Y₀.₅La₀.₅AlO₃/BiAlO₃ heterojunction, strained to BiAlO₃ (001) | a dielectric-dependent hybrid + spin-orbit coupling (remark: this method failed a lab check: barrier for electrons) | conduction band step from the first layer to the second layer: -2.392 eV
GaP₀.₅₆₂₅As₀.₄₃₇₅/Ga₀.₉₃₇₅In₀.₀₆₂₅As heterojunction, strained to GaAs (001) | HSE06 + spin-orbit coupling | conduction band step from the first layer to the second layer: -0.329 eV | valence band step from the second layer to the first layer: -0.190 eV | theoretical band gap of the first layer: 1.711 eV | theoretical band gap of the second layer: 1.191 eV
Ga0.875Al0.125P/Ga0.5Al0.5P heterojunction, strained to Ga0.5Al0.5P (001) | HSE06 + spin-orbit coupling | conduction band step from the first layer to the second layer: -0.211 eV | valence band step from the second layer to the first layer: 0.231 eV | theoretical band gap of the first layer: 2.213 eV | theoretical band gap of the second layer: 2.233 eV
Ga₀.₁₂₅Al₀.₈₇₅As/AlSb₀.₃₁₂₅P₀.₆₈₇₅ heterojunction, strained to GaAs (001) | HSE06 + spin-orbit coupling | conduction band step from the first layer to the second layer: -0.209 eV | valence band step from the second layer to the first layer: -0.332 eV | theoretical band gap of the first layer: 1.965 eV | theoretical band gap of the second layer: 1.424 eV
β-Al₀.₇₅In₀.₅Ga₀.₇₅O₃/β-Al₀.₂₅In₀.₅Ga₁.₂₅O₃ heterojunction, strained to β-Al₀.₇₅In₀.₅Ga₀.₇₅O₃ (010) | a dielectric-dependent hybrid + spin-orbit coupling | conduction band step from the first layer to the second layer: -0.279 eV | theoretical band gap of the first layer: 4.952 eV | theoretical band gap of the second layer: 4.563 eV
La₀.₅Bi₀.₅Al₀.₅Lu₀.₅O₃/LaGaO₃ heterojunction, strained to SrTiO₃ (001) | a dielectric-dependent hybrid + spin-orbit coupling (remark: this method failed a lab check: barrier for electrons) | conduction band step from the first layer to the second layer: 1.110 eV
Hg₀.₅₆₂₅Zn₀.₃₁₂₅Cd₀.₁₂₅S₀.₂₅Se₀.₇₅/MgSe heterojunction, strained to InP (001) | HSE06 + spin-orbit coupling | conduction band step from the first layer to the second layer: 1.800 eV | valence band step from the second layer to the first layer: 1.006 eV | theoretical band gap of the first layer: 0.717 eV | theoretical band gap of the second layer: 3.524 eV
Al₀.₁₈₇₅In₀.₈₁₂₅As/GaSb₀.₉₃₇₅As₀.₀₆₂₅ heterojunction, strained to InP (110) | HSE06 + spin-orbit coupling | conduction band step from the first layer to the second layer: 0.488 eV | valence band step from the second layer to the first layer: -0.833 eV | theoretical band gap of the first layer: 0.773 eV | theoretical band gap of the second layer: 0.428 eV
Ga0.5625Al0.4375Sb/InSb0.375P0.625 heterojunction, strained to Ga0.5625Al0.4375Sb (001) | HSE06 + spin-orbit coupling | conduction band step from the first layer to the second layer: -0.825 eV | valence band step from the second layer to the first layer: 0.219 eV | theoretical band gap of the first layer: 1.125 eV | theoretical band gap of the second layer: 0.519 eV
InP/In₀.₆₈₇₅Al₀.₃₁₂₅As₀.₅₆₂₅P₀.₄₃₇₅ heterojunction, strained to InP (001) | HSE06 + spin-orbit coupling | conduction band step from the first layer to the second layer: 0.156 eV | valence band step from the second layer to the first layer: -0.144 eV | theoretical band gap of the first layer: 1.384 eV | theoretical band gap of the second layer: 1.395 eV
Ge/Al₀.₁₈₇₅Ga₀.₈₁₂₅As₀.₇₅P₀.₂₅ heterojunction, strained to Ge (110) | HSE06 + spin-orbit coupling (remark: this method failed a lab check: barrier for electrons) | conduction band step from the first layer to the second layer: 0.204 eV
Hg0.0625Mg0.9375Se/Zn0.625Mg0.375S0.25Te0.75 on ZnTe(001) | HSE06 + spin-orbit coupling | conduction band step from the first layer to the second layer: 0.332 eV | valence band step from the second layer to the first layer: -1.122 eV | theoretical band gap of the first layer: 2.847 eV | theoretical band gap of the second layer: 2.057 eV